With Boltzmann equation in PET-MAD, on a structure that the potential relaxed and DFT didn't, we obtain for monoclinic AgCa2TcO6 (P2_1/c, No. 14) (temperature: 300) an off-diagonal share of the lattice thermal conductivity at 300 K in an MLIP-based BTE calculation of 34 %, a proportion of heat-carrying phonon scattering due to 4-phonon interactions at 300 K (Peierls-Boltzmann equation, machine-learning force field) of 12 % and a phonon mean free path at 50% cumulative lattice thermal conductivity at 300 K (BTE, machine-learning potential) of 6.6 nm. Calculations on orthorhombic CaPtRh2O6 (Cmcm, No. 63) (temperature: 300) with Boltzmann equation in PET-MAD, on a structure that the potential relaxed and DFT didn't yield an off-diagonal share of the lattice thermal conductivity at 300 K in an MLIP-based BTE calculation of 1 %, a proportion of heat-carrying phonon scattering due to 4-phonon interactions at 300 K (Peierls-Boltzmann equation, machine-learning force field) of 4 % and a phonon mean free path at 50% cumulative lattice thermal conductivity at 300 K (BTE, machine-learning potential) of 79.0 nm. Calculations on CsCdP (P4/nmm) (temperature: 300) with Boltzmann equation in PET-MAD, on a structure that the potential relaxed and DFT didn't yield an off-diagonal share of the lattice thermal conductivity at 300 K in an MLIP-based BTE calculation of 3 %, a proportion of heat-carrying phonon scattering due to 4-phonon interactions at 300 K (Peierls-Boltzmann equation, machine-learning force field) of 17 % and a phonon mean free path at 50% cumulative lattice thermal conductivity at 300 K (BTE, machine-learning potential) of 13.8 nm. Calculations on monoclinic YNb3S6 (Cm, No. 8) (temperature: 300) with Boltzmann equation in PET-MAD, on a structure that the potential relaxed and DFT didn't yield an off-diagonal share of the lattice thermal conductivity at 300 K in an MLIP-based BTE calculation of 1 %, a proportion of heat-carrying phonon scattering due to 4-phonon interactions at 300 K (Peierls-Boltzmann equation, machine-learning force field) of 5 % and a phonon mean free path at 50% cumulative lattice thermal conductivity at 300 K (BTE, machine-learning potential) of 54.6 nm. With Boltzmann equation in PET-MAD, on a structure that the potential relaxed and DFT didn't, we obtain for hexagonal KSrBiO3 (P6_3, No. 173) (temperature: 300) an off-diagonal share of the lattice thermal conductivity at 300 K in an MLIP-based BTE calculation of 18 %, a proportion of heat-carrying phonon scattering due to 4-phonon interactions at 300 K (Peierls-Boltzmann equation, machine-learning force field) of 11 % and a phonon mean free path at 50% cumulative lattice thermal conductivity at 300 K (BTE, machine-learning potential) of 11.9 nm. With Boltzmann equation in PET-MAD, on a structure that the potential relaxed and DFT didn't, we obtain for Rb2LiGaF6 (R-3m) (temperature: 300) an off-diagonal share of the lattice thermal conductivity at 300 K in an MLIP-based BTE calculation of 27 %, a proportion of heat-carrying phonon scattering due to 4-phonon interactions at 300 K (Peierls-Boltzmann equation, machine-learning force field) of 14 % and a phonon mean free path at 50% cumulative lattice thermal conductivity at 300 K (BTE, machine-learning potential) of 11.0 nm. With Boltzmann equation in PET-MAD, on a structure that the potential relaxed and DFT didn't, we obtain for Rh2O3 (R-3c) (temperature: 300) an off-diagonal share of the lattice thermal conductivity at 300 K in an MLIP-based BTE calculation of 0.0 %, a proportion of heat-carrying phonon scattering due to 4-phonon interactions at 300 K (Peierls-Boltzmann equation, machine-learning force field) of 2 % and a phonon mean free path at 50% cumulative lattice thermal conductivity at 300 K (BTE, machine-learning potential) of 173.6 nm. With Boltzmann equation in PET-MAD, on a structure that the potential relaxed and DFT didn't, we obtain for delafossite CuCoO2 (R-3m) (temperature: 300) an off-diagonal share of the lattice thermal conductivity at 300 K in an MLIP-based BTE calculation of 0.0 %, a proportion of heat-carrying phonon scattering due to 4-phonon interactions at 300 K (Peierls-Boltzmann equation, machine-learning force field) of 10 % and a phonon mean free path at 50% cumulative lattice thermal conductivity at 300 K (BTE, machine-learning potential) of 141.6 nm.